First-principles data

We ran r2SCAN+rVV10 on monoclinic Rb3BP2 (space group C2/c, No. 15) and found that its density is 2.85 g/cm³, its energy above competing phases is 59 meV/atom and its cohesive energy is 3.13 eV/atom.

When RbB3O5 (space group Fdd2) is calculated with DFT-PBE, the formation energy is -2.4 eV/atom.

When cubic potassium ferrite (space group Fd-3m, No. 227) is calculated with r2SCAN+U, the magnetic moment is 0.0 μB/atom.

We ran HSE06 with spin-orbit coupling on trigonal ordered CaGeI0.5Cl2.5 (space group P3m1, No. 156) and found that its band gap with spin-orbit coupling in HSE06 is 0.43 eV, its spin splitting at the valence edge in HSE06 is 0.000 meV, its Rashba coefficient of the valence edge in HSE06 is 0.00 eV Å, its spin splitting at the conduction edge in HSE06 is 0.000 meV, its Rashba coefficient of the conduction edge in HSE06 is 0.26 eV Å and its share of the conduction edge's spins on one axis in HSE06 is 50 %.